Simulation summary

| Crystal | Symmetry | Functional | Average distance from the In site to its 6 nearest neighbors [Å] |
|---|---|---|---|
| ScCu2InO4 | C2/m | DFT (PBEsol) | 2.181 |
| monoclinic In₂GaAlO₆ | Cm, #8 | DFT (PBEsol) | 2.200 |
| monoclinic In₂BiSbTe₄ | C2/m, #12 | DFT (PBEsol) | 3.189 |
| monoclinic InSb₃Se₂Te₄ | Cm, #8 | DFT (PBEsol) | 3.007 |
| monoclinic Sc₃InAlN₅ | Cm, #8 | DFT (PBEsol) | 2.292 |
| In4Sb2STe8 | C2/m | r2SCAN+rVV10 | 2.938 |
| monoclinic Ge₂InSb₃Te₄Se₄ | Cm, #8 | DFT (PBEsol) | 2.992 |
| monoclinic Ge₂BiIn₃Te₈ | Pm, #6 | r2SCAN meta-GGA | 3.094 |